DFT results

SiO2 on Si(001) (model 3), mean line of the regular Si atoms inside the amorphous SiO2 in a stack by PBEsol ΔSCF on HSE06 geometries (remark: one small model of the interface; the frozen core made Si's shifts 12% too large in test molecules; includes this model's interface dipole) → E_B − ⟨E_B⟩ for Si 2p (average taken inside the Si layer) 3.90 eV
pristine (0001) facet of α-phase Al2O3, surface Al atom (bonded to 3 O, and to N of the adsorbate; 0.3 Å above the adsorbate-free surface's top heavy atom) beside intact adsorbed HNMe2, adsorption density 0.73 nm⁻² by r²SCAN ΔSCF on r²SCAN+rVV10 geometries (remark: its calibration, in a metal, may not carry over) → binding energy E_b of the aluminum 2p3/2 level with respect to the vacuum level of the surface without adsorbates (calibrated to one measured line) 78.19 eV
a 4-atom Ag cluster on Ag(111), unreacted with the surface by DFT-PBEsol (remark: the same calculation in r2SCAN+rVV10 missed its lab check) → energy of the heaped or upright form less the flat-lying form 0.50 eV
α-quartz GeO2 (P3121), interstitial H, in the growth that favours it most, with chemical potentials relative to the elements of -0.71 eV for H by r²SCAN with HSE06 band edges (remark: not checked against measurements) → formation energy at the VBM for charge state +1 -2.61 eV, formation energy at the VBM for charge state -1 7.19 eV, defect formation energy with E_F halfway between the VBM and CBM 0.13 eV
free pair of neutral lanthanum and tungsten atoms, energetically lowest electronic state obtained by scalar-relativistic r²SCAN → highest occupied molecular orbital (HOMO) energy at r = 0.9 Å -2.57 eV, highest occupied molecular orbital (HOMO) energy at r = 1 Å -2.90 eV, highest occupied molecular orbital (HOMO) energy at r = 1.1 Å -3.81 eV, highest occupied molecular orbital (HOMO) energy at r = 1.2 Å -4.64 eV, highest occupied molecular orbital (HOMO) energy at r = 1.3 Å -4.18 eV, highest occupied molecular orbital (HOMO) energy at r = 1.4 Å -4.22 eV
N2H4/a-SiO2 with 4.1 surface Si-CH3 groups per nm², molecular adsorption, coverage 0.69 nm⁻² by rev-vdW-DF2//r²SCAN+rVV10 (remark: not checked against measurements; one small patch, and a learned potential made the glass) → electronic adsorption energy ΔE_ads, exothermic negative -0.51 eV
a-InGaZnO4, In atom (with a share of the trapped electrons; neighbours O at 2.18, 2.19, 2.21, 2.24 and 2.40 Å; nearest metal In at 2.81 Å; 5.38 Å from the defect) at interstitial H (charge -1; as a hydroxyl; nearest metals Zn at 2.2 Å, Zn at 2.3 Å, Ga at 2.4 Å, In at 2.7 Å and In at 3.0 Å) by LAK ΔSCF on r²SCAN geometries (remark: not checked against measurements; a learned potential made the glass; it may ionize in a larger cell; metals trap two of the electrons, and in HSE06 such forms are almost never as stable as charge +1; includes a lasting rearrangement of the glass; without the cell's charged background, about 0.2 eV higher per unit of positive charge) → In 3d core-level binding energy shift relative to the In average in the defect-free film -0.56 eV
gaseous Ru(acac)(cod), name: (acetylacetonato)(1,5-cyclooctadiene)ruthenium by ωB97M-V//ωB97X-D3(BJ) → Ru(4d) character of the hole left by vertical ionisation 88 %, O(2p) character of the hole left by vertical ionisation 4 %, root-mean-square (RMS) radius of the orbital from which the electron is removed in vertical ionization 1.3 Å
gaseous AlMe2(OAc)⁺, doublet, cation of: (acetato)dimethylaluminium by ωB97X-D3(BJ) → zero-point energy 3.321 eV
amorphous In2O3, O atom (neighbours In at 2.04 Å (which has 5 O), In at 2.24 Å (5 O), In at 2.26 Å (6 O), In at 2.29 Å (7 O); 2.7 Å from the defect) at an O vacancy (charge 0; the missing O was bonded to 4 In; nearest metals In at 1.6 Å, In at 1.8 Å, In at 2.4 Å, In at 2.5 Å and In at 3.7 Å) by r²SCAN with a full core hole (remark: such values missed their lab check; a learned potential made the glass) → O K-edge XAS onset shift vs. the same atom in the defect-free structure -0.21 eV, O K-edge NEXAFS centroid shift referenced to the same atom without the defect 0.19 eV
diffusion of the Al self-interstitial along the metastable form of the coincidence interface of NiAl(110) with N-terminated wurtzite AlN(000-1), domain-matched at 8:11 surface unit cells, 12.4° twist, AlN carrying strains of 3.7% and -2.7% by DFT-PBEsol (remark: the same calculation in r2SCAN missed its lab check; an idealized interface; the defect's lowest form includes an antisite, and might come apart; a path might leave an antisite behind; the clean interface may be only metastable) → migration activation energy E_a,m parallel to [1-10] 1.52 eV
Pd2Al3 (P-3m1, #164), Al-site vacancy (V(Al)), aluminum site, Wyckoff 1a by RPBE + defect scattering theory (remark: not checked against measurements) → orientationally averaged specific residual resistivity (dilute limit) 13.6 μΩ cm per at.%